crystal & system & theory & remark & segregation-induced change in ideal GB tensile strength relative to the clean GB [%] \\
\hline
fcc Al Σ5(210)[001] symmetric tilt grain boundary with substitutional Bi & boundary decorated with one Bi atom per 0.18 nm², elongated along its normal at 0 K with the cross-section held fixed, bicrystal cell of 32 sites, smallest width 4.0 Å, interboundary distance 15 Å & DFT (PBEsol) & not checked against measurements; the boundary with Bi gave way in part first, so it may depend much on the loading steps & -38.6 \\